## amorphous InGaZnO4, O atom (neighbours Ga at 1.83 Å (which has 4 O), Zn at 2.06 Å (5 O), In at 2.12 Å (5 O), Zn at 2.14 Å (5 O)), defect-free, quenched sample 5, 1 eV broadening, energy scale calibrated to ZnO's measured peak
r²SCAN with a full core hole results
remark: such values missed their lab check; a learned potential made the glass
photon energy at which the O K-edge absorption cross section first reaches 0.25 Mb: 532.55 eV
center of gravity of the O K-edge absorption from 528 to 548 eV: 538.63 eV
photon energy of the 1st of 2 absorption maxima at the oxygen K edge: 535.5 eV
energy of the 2nd of 2 peaks in the O K-edge XANES: 544.0 eV